With BLYP, we obtain for the (110) surface of zinc-blende GaN (space group F-43m) (8.0 Å film) a surface energy of 1.52 J/m2.